When TiLi2TeO6 [R3, No. 146] is calculated with RPA@r²SCAN, the formation energy from the elements is -2.15 eV/atom.
When Ga3AlMg2O8 [R-3m, No. 166] is calculated with hybrid DFT (HSE06), the formation energy from the elements is -2.48 eV/atom.
We ran mBEEF on Al2Ag2Ba [I4/mmm, No. 139] (remark: doubtful: it includes the strain energy of another functional's geometry) and found that its formation energy from the elements is -0.30 eV/atom.
We ran PET-OMat-S (machine-learned potential) on Pb3Mg2Se3S2 [Imm2, No. 44] and found that its formation energy from the elements is -0.78 eV/atom.
When VSiSb [P4/nmm, No. 129] is calculated with DFT (PBEsol), the formation energy from the elements is -0.38 eV/atom.
When AlIn3Sb2As2 [Amm2, No. 38] is calculated with PBEsol+D3(BJ) (remark: doubtful: it includes the strain energy of another functional's geometry), the formation energy from the elements is -0.05 eV/atom.
When Mn3Ca2O8 [C2/m, No. 12] is calculated with r²SCAN+rVV10 (remark: not the ground state; doubtful: it includes the strain energy of another functional's geometry), the formation energy from the elements is -2.59 eV/atom.
When Ga4Co5Fe [P4/mmm, No. 123] is calculated with DFT (r2SCAN) (remark: doubtful), the formation energy from the elements is -0.21 eV/atom.